DFT results

crystal, symmetry, method, slope of Eg versus pressure [meV/GPa], theoretical hydrostatic deformation potential of the gap (dE_g/dlnV) [eV], theoretical hydrostatic deformation potential of the lowest direct gap (dE/d ln V) [eV], hydrostatic bulk modulus [GPa]
K2SbCl5, No. 14, r2SCAN+rVV10, -13.2, 0.24, 0.19, 18.0
Ag5InF8, C2/m, r2SCAN meta-GGA, 12.6, -0.52, -0.57, 41.5